Calculated properties

We ran G0W0@ωB97X-D3(BJ)//ωB97X-D3(BJ) on gaseous iPrNH2 (name: isopropylamine) (remark: not checked against measurements) and found that its E_B of occupied level 10 (numbered from the HOMO, degenerate levels grouped) is 22.5 eV, its E_B of occupied level 11 (numbered from the HOMO, degenerate levels grouped) is 24.2 eV and its E_B of occupied level 12 (numbered from the HOMO, degenerate levels grouped) is 27.9 eV.